Computed values

With a mean-field microkinetic model on rev-vdW-DF2 (worse than guessing on published processes), we obtain for thermal ALD of CuAl2 on Al/Cu-terminated θ-CuAl2(101) from Cu(hfac)(cod), then AlH3(N(CH3)3) (doses: 10 Pa for 2 s then 100 Pa for 10 s, with 5 s purges, cod: 1,5-cyclooctadiene, hfac: hexafluoroacetylacetonate) (remark: this model missed its lab check; the precursor already loosens a ligand as it lands; the model has no sink for the precursor's carbon, so any that stays limits growth; some by-products' volatility is assumed; saturation is unsure, as dense layers rebuild the surface; the cycles deposit an excess of the co-reactant's metal, off the film's composition, with solid Al2O3 favoured; the co-reactant alone keeps depositing its own metal) a net Al gain per ALD cycle at a substrate temperature of 400 °C of 9.9e+06 atoms/nm² and a net Cu gain per ALD cycle at a substrate temperature of 400 °C of 0.17 atoms/nm².
Calculations on thermal ALD of Al3Sc on Al/Sc-terminated Al3Sc(111) from Sc(N(CH3)2)3, then AlH3(N(CH3)3) (doses: 10 Pa for 2 s then 100 Pa for 10 s, with 5 s purges) with a mean-field microkinetic model on rev-vdW-DF2 (worse than guessing on published processes) (remark: this model missed its lab check; growth from the precursor alone may be false; the model has no sink for the precursor's carbon, so any that stays limits growth; saturation is unsure, as dense layers rebuild the surface; the cycles deposit an excess of the co-reactant's metal, with solid C favoured) yield a net Al gain per ALD cycle at a substrate temperature of 300 °C of 9900 atoms/nm².
Calculations on thermal ALD of Ni2Al3 on Al-terminated Ni2Al3(10-11) from NiCp(NO), then AlH(CH3)2 (doses: 10 Pa for 2 s then 100 Pa for 10 s, with 5 s purges) with a mean-field microkinetic model on RPBE//rev-vdW-DF2 (worse than guessing on published processes) (remark: this model missed its lab check; growth from the precursor alone may be false; the model has no sink for the precursor's carbon, so any that stays limits growth; no growth of Ni2Al3, with solid AlN favoured; that may be false, as this functional puts deposition too far uphill; the co-reactant alone keeps depositing its own metal) yield a net Al gain per ALD cycle at a substrate temperature of 100 °C of 0.00 atoms/nm², a net Ni gain per ALD cycle at a substrate temperature of 100 °C of 0.00 atoms/nm², a net Al gain per ALD cycle at a substrate temperature of 200 °C of 0.64 atoms/nm² and a net Ni gain per ALD cycle at a substrate temperature of 200 °C of 0.0051 atoms/nm².
With a mean-field microkinetic model on optB88-vdW//rev-vdW-DF2 (worse than guessing on published processes), we obtain for thermal ALD of CuAl on Al/Cu-terminated η2-CuAl(001) (axes b < c < a) from Cu(hfac)2, then AlCl3, then H2 (doses: 10 Pa for 2 s then 100 Pa for 10 s then 100 Pa for 10 s, with 5 s purges, hfac: hexafluoroacetylacetonate) (remark: this model missed its lab check; the precursor already loosens a ligand as it lands; the model has no sink for the precursor's carbon, so any that stays limits growth; saturation is unsure, as dense layers rebuild the surface; no growth of CuAl, with solid Al2O3 favoured; that may be false, as this functional puts deposition too far uphill; not yet steady) a net Al gain per ALD cycle at a substrate temperature of 200 °C of -0.0061 atoms/nm², a net Cu gain per ALD cycle at a substrate temperature of 200 °C of 0.00 atoms/nm², a net Al gain per ALD cycle at a substrate temperature of 300 °C of -0.036 atoms/nm² and a net Cu gain per ALD cycle at a substrate temperature of 300 °C of 0.00 atoms/nm².
With a mean-field microkinetic model on rev-vdW-DF2 (worse than guessing on published processes), we obtain for thermal ALD of NiAl on Al/Ni-terminated NiAl(110) from Ni(CH2CHCH2)2, then Al(C2H5)3 (doses: 10 Pa for 2 s then 100 Pa for 10 s, with 5 s purges) (remark: this model missed its lab check; growth from the precursor alone may be false; the model has no sink for the precursor's carbon, so any that stays limits growth; no growth of NiAl, with solid C favoured; that may be false, as this functional puts deposition too far uphill; the precursor alone deposits more if its residues can form a compound; not yet steady) a net Al gain per ALD cycle at a substrate temperature of 300 °C of 0.13 atoms/nm² and a net Ni gain per ALD cycle at a substrate temperature of 300 °C of 0.010 atoms/nm².
With a mean-field microkinetic model on RPBE//rev-vdW-DF2 (worse than guessing on published processes), we obtain for RuAl thermal ALD with alternating Ru3(CO)12 and AlH(CH3)2 pulses, Ru3(CO)12 first, on Al-terminated RuAl(100) (doses: 10 Pa for 2 s then 100 Pa for 10 s, with 5 s purges) (remark: this model missed its lab check; growth from the precursor alone may be false; the model has no sink for the precursor's carbon, so any that stays limits growth; some by-products' volatility is assumed; no growth of RuAl, with solid C favoured; that may be false, as this functional puts deposition too far uphill; the co-reactant alone keeps depositing its own metal; not yet steady) a net Al gain per ALD cycle at a substrate temperature of 300 °C of 0.52 atoms/nm² and a net Ru gain per ALD cycle at a substrate temperature of 300 °C of 0.00 atoms/nm².